DFT results

orthorhombic B<sub>4</sub>Nb<sub>2</sub>Sc [Immm, No. 71] by N12 (remark: doubtful: it includes the strain energy of another functional's geometry) → E<sub>f</sub> -0.99 eV/atom
trigonal Cd<sub>5</sub>HgSe<sub>6</sub> [P31m, No. 157], Au at the Cd position (site 2 of 2), 1-in-15 replacement by HSE12 → highest spin magnetic moment among all atomic sites 0.210 μ_B
Rb2CoSe2 [Ibam], neutral Se vacancy, 30-atom cell by r²SCAN+rVV10 (remark: not the ground state) → M<sub>tot</sub> per cell 16 μ_B, highest spin magnetic moment among all atomic sites 2.424 μ_B
monoclinic C<sub>3</sub>Hf<sub>3</sub>NZr [Cm, No. 8], O at the N position (next to 3 Hf and 3 Zr), 1-in-6 replacement by r2SCAN → density of states within about 0.4 eV of the Fermi energy 0.169 states/eV per atom